Simulation summary

indium monophosphide, P–P complex (P_In–P_In), defect charge of 0 by DFT-r2SCAN => net Bader charge of one phosphorus atom located 0.9 Å from the centre of the defect -0.39 e, net Bader charge of one phosphorus atom located 1.8 Å from the centre of the defect -0.10 e, net Bader charge of one phosphorus atom located 2.6 Å from the centre of the defect -0.58 e, Bader charge of one P atom 3.0 Å from the defect center (lower value of the 2 types at that distance) -0.72 e, Bader charge of one P atom 3.0 Å from the defect center (higher value of the 2 types at that distance) 0.09 e, net Bader charge of one indium atom located 3.1 Å from the centre of the defect 0.81 e
gallium monophosphide, Se replacing P, charge +1, atom: P with 4 Ga at 2.34 to 2.37 Å, 3.9 Å from the defect by DFT-r2SCAN => ground-state Bader charge of P -0.79 e, Bader charge difference Δq of P (defective minus pristine crystal) 0.01 e